First-principles data

Formula, Symmetry, System, Theory, Remark, Result
MoSi2, I4/mmm, "Sc on Mo's site at the stacking fault on (110), with a shift of 1/4[1-11]", RPBE on r²SCAN geometries, not checked against measurements, segregation energy at the site closest to the fault plane (negative = bound) -0.423 eV
adsorbate-free Rh(111), -, "O atom (bonded to C and Si) of intact adsorbed Si(OEt)4, coverage 1.01 per nm²", r²SCAN+rVV10, -, O-C bond distance 1.43 Å; O-Si bond distance 1.63 Å; z − z(top heavy atom of the adsorbate-free surface) 4.6 Å
clean Si(111)-2×2 with adatoms, -, "band of the wag of SiH2 bonded to C and Si (mixed with the rock of CH3 bonded to Si; Si-C stretch of CH3 bonded to Si; one mode per cell) at the reacting site after the step SiH3CH3(g) → SiH2CH3* + H* (at an adatom and the nearest rest atom (bare Si and bare Si)), 1.5 nm² cell", r²SCAN+rVV10, the product may have lower forms, "harmonic vibrational frequency 676 cm-1; harmonic freq. (deuterated, H → D) 502 cm-1"
AlN in the NaCl (B1) structure containing 4.17% gadolinium on the metal sites, -, "stress-free, one quasi-random Al46Gd2N48 cell", HSE06 on r²SCAN+rVV10 geometries, the same calculation in r2SCAN+rVV10 missed its lab check, ΔE vs. wurtzite (B4) 350.9 meV per formula unit